Simulation summary

The etch step *Ti + *NH2 + HBr(g) → *Ti-Br + NH3(g) (HBr turning NH2 into NH3; once the site has reacted with 2 HBr) on adsorbate-free TiN(100) (simulation cell with a 1.16 nm² cross-section parallel to the surface) was studied in r2SCAN+rVV10, where its Ti-Br distance in the product between the atoms that were meant to bond equals 3.93 Å.